Computed values

H3PO4-induced Ge–O bond scission in GeF3-OSi(OH)3 (a cluster representing germanium silicate) in water, 3 added explicit waters, c(etchant) = 1 mol/L, along the associative path by LC-ωPBE-D3(BJ)/SMD//B3LYP-D4 (remark: this method missed its lab check) → Gibbs energy of the fourth intermediate relative to the separated reactants (adduct, 25 °C) -29.7 kJ/mol, Gibbs energy of the fifth intermediate relative to the separated reactants (adduct, 25 °C) -29.0 kJ/mol, Gibbs energy of the sixth transition state relative to the separated reactants (Ge-O breaks, 25 °C) 3.3 kJ/mol, Gibbs energy of the product complex relative to the separated reactants (25 °C) -14.2 kJ/mol
the aqueous cleavage of the Si-N bond of Si(OSiH3)(NH2)2-NHSiH3 (a cluster model of silicon oxynitride) by HF with H3PO4, 3 further explicit waters, etchant at 1 mol/L, its parts already together, associative path by r²SCAN-D4/SMD//B3LYP-D4 (remark: this method missed its lab check) → Gibbs energy of the fourth intermediate relative to the separated reactants (adduct, 25 °C) -112.4 kJ/mol, Gibbs energy of the fifth transition state relative to the separated reactants (Si-N breaks, 25 °C) -79.7 kJ/mol, Gibbs energy of the product complex relative to the separated reactants (25 °C) -98.4 kJ/mol